Ga2Te5 in I4/m
functional: r²SCAN+rVV10
compliances at 0 K (S11 + S12): 20.4 1/TPa
compliances at 0 K (S13): -3.13 1/TPa
compliances at 0 K (S33): 15.0 1/TPa

Ca3Al2O6 in I4/mmm, electrons
functional: r²SCAN + spin-orbit coupling
Seebeck coefficient at 900 K (doping 1e+18 per cm³): -687 μV/K
Seebeck coefficient at 900 K (doping 1e+19 per cm³): -489 μV/K
Seebeck coefficient at 900 K (doping 1e+20 per cm³): -295 μV/K
Seebeck coefficient at 900 K (doping 1e+21 per cm³): -116 μV/K